Simulation summary

Al3Ti (I4/mmm), freestanding 0.46-nm-diameter nanowire oriented along the [100] direction, D022 structure, 4 atoms per repeat, as Al3Ti, 300 K, current along the wire; PBEsol on rescaled r²SCAN geometries (remark: not checked against measurements; functionals differ widely on its moments; very sensitive to the Fermi level); majority-spin fraction of the ballistic conductance: 52 %